- Ba1 Ga6 Ir1 in #123, K incorporated on the Ba sublattice, 1/4 substitution: PET-MAD-S 1.6 (machine-learned potential) substitutional energy 1.77 eV
- CaCo2B2N in I4/mmm, Se substituting for N, 1 in 5: DFT-r2SCAN (remark: doubtful: the run may have ended in a false, metastable or unconverged electronic or spin state) mean density of states in a window of roughly ±0.4 eV centred on EF 0.468 states/eV per atom, near-EF spin polarization -49.99 %, M_tot per cell 2.648 μB, maximum local spin moment 0.785 μB
- Ba2 Cr1 F1 O3 in #129, (100)-oriented surface, 7.9 Å slab: DFT-r2SCAN maximum local spin moment 2.462 μB
- ErPd2In in Fm-3m, neutral In-on-Er antisite, 32-atom cell: PBEsol+DMFT largest paramagnetic-state d-shell local moment at long times 0.000 μB, largest instantaneous d-shell magnetic moment 0.729 μB
- As3 In6 P2 Sb1 in #115, neutral vacant In site (site 2 of 3), 24-atom supercell, elemental reference states: PET-OMat-S (machine-learned potential) formation energy E_f 1.94 eV
- rock-salt BaO in Fm-3m: r2SCAN+D3(BJ) average volume per atom 21.0 Å³ per atom
- Cd1 Hg5 Te6 in #157: CAM-B3LYP theoretical electronic band gap 2.43 eV
- Pd4Au3Sn in I4/mmm, (100) surface, 10.4 Å film: DFT-r2SCAN average nearest-neighbor distance 2.747 angstrom, film thickness measured between the outermost atomic centers 8.768 angstrom, shortest interatomic contact 2.653 angstrom
- Ag4 Ba1 Zn4 in #87, (101)-oriented surface, 8.1 Å slab: DFT-HSE06 mean density of states in a window of roughly ±0.2 eV centred on EF 0.334 states/eV per atom
- Mo5 Nb1 W6 in #71: DFT-r2SCAN lattice parameter along the a axis 4.478 angstrom, cell length b 6.341 angstrom, lattice parameter c 13.47 angstrom, mass per unit volume 14.55 g/cm3, average nearest-neighbor distance 2.730 angstrom, shortest interatomic contact 2.721 angstrom
- Al3 Ga4 In1 N8 in #156, neutral vacant N site (site 8 of 8), 48-atom supercell, elemental reference states: PET-MAD-S 1.6 (machine-learned potential) formation energy E_f 4.26 eV
- Ca2 Ga1 Si1 in #38, (010)-oriented surface, 4.4 Å slab: vdW-DF-cx (remark: doubtful: it includes the strain energy of another functional's geometry) surface formation energy 1.13 J/m²
- Mo8 V3 in #12, (100)-oriented surface, 4.7 Å slab: BEEF-vdW mean density of states in a window of roughly ±0.2 eV centred on EF 1.064 states/eV per atom
- Cs1 Se3 Sn1 in #2: DFT-r2SCAN E_f -0.82 eV atom⁻¹
- Ag5 Bi1 Te6 in #12, (010)-oriented surface, 6.2 Å slab: DFT-HSE06 mean density of states in a window of roughly ±0.2 eV centred on EF 0.539 states/eV per atom
- In1 S1 Sb1 Te2 in #6, 2D form, 2L: r2SCAN+D3(BJ)-ATM+SOC (remark: doubtful) EA 5.32 eV